Computed values

(010) ZnSe surface (Pmmn), 12.3-Å-thick slab / r2SCAN meta-GGA / surface energy γ: 0.23 J/m²; vs experiment: ZnSe (F-43m): surface energy = 0.6 J/m² ((110) face, fracture energy, fracture experiments)
(110) Zr4TiN5 surface (I4/m), 20.1-Å-thick slab / DFT-LDA / electronic density of states near the Fermi level (within about 0.2 eV): 0.415 states/eV per atom
(10-10) Sr6AlSb2 surface (P-62m), 14.9-Å-thick slab / PET-OMat-S (machine-learned potential) / surface energy γ: 0.32 J/m²
Y2InSn2 (P4/mbm), (100) surface, 11.6 Å film / r2SCAN meta-GGA / surface energy γ: 0.78 J/m²